Computed values

compound, case, theory, Ta-N bond length of the newly formed bond in the product [angstrom]
θ-TaN(0001) terminated by a full layer of NH at the sites of the next N layer, "reaction N-TaCl4* + NH2 → N-TaCl3(NH2)* + Cl (ligand's substitution by a radical; following N-H* + TaCl5 → N-TaCl4* + HCl; the grafted Ta is bonded to one N of the surface), lateral cell area of 0.89 nm²", r2SCAN+rVV10, 2.01